Simulation summary

PBEsol on r2SCAN geometries run on WN (tungsten mononitride) (space group Pm-3m), W-site Mn (Mn(W)) finished: Mn magnetic moment = 1.20 Bohr magnetons
r2SCAN run on IrAl (space group Pm-3m), Mn on Ir's site at the antiphase boundary on (110), with a shift of 1/2[1-11], after sliding sideways from the ideal structure (remark: a structure wasn't relaxed in its final electronic state) finished: m_Mn at the fault-plane nearest site = 3.50 Bohr magnetons
RPBE on r2SCAN geometries run on TaSi2 (tantalum disilicide) (space group P6222), diffusion of interstitial Mn finished: magnetic moment of Mn at the transition state = 0.92 Bohr magnetons
optB86b-vdW on r2SCAN geometries run on TaC (tantalum(IV) carbide) (space group Fm-3m), Ta-site Mn (Mn(Ta)) finished: Mn magnetic moment = 2.67 Bohr magnetons
optB86b-vdW on r2SCAN geometries run on Al3Sc (scandium trialuminide) (space group Pm-3m), Mn diffusion via vacancies, on Al's site, paired with a vacancy of Al finished: magnetic moment of Mn at the transition state = 3.20 Bohr magnetons
RPBE on r2SCAN geometries run on TiC (space group Fm-3m), interstitial Mn finished: Mn magnetic moment = 1.10 Bohr magnetons
r2SCAN run on ZnSe (zinc monoselenide) (space group F-43m), manganese on a zinc site at a coherent twin boundary (CTB) on (111), a rotation twin, charge 0 finished: m_Mn at the fault-plane nearest site = 4.50 Bohr magnetons, m_Mn away from the fault (bulk-like site) = 4.49 Bohr magnetons
r2SCAN run on GaN (gallium mononitride) (space group P63mc), Mn_Ga at the (11-20) prismatic stacking fault, with a shift of 1/2[1-101], charge -1 finished: m_Mn at the fault-plane nearest site = 4.33 Bohr magnetons, m_Mn away from the fault (bulk-like site) = 4.32 Bohr magnetons
r2SCAN run on Al (aluminium) (space group Fm-3m), substitutional Mn on the Al site at the maximum of the generalized stacking fault energy (GSFE) curve for 1/6[11-2] slip on the (111) plane finished: m_Mn at the fault-plane nearest site = 3.33 Bohr magnetons, m_Mn away from the fault (bulk-like site) = 3.24 Bohr magnetons
PBEsol on r2SCAN geometries run on Ta2N (tantalum heminitride) (space group P-31m), Mn diffusion via vacancies, on Ta's site, paired with a vacancy of Ta finished: m_Mn, lowest-energy state = 2.44 Bohr magnetons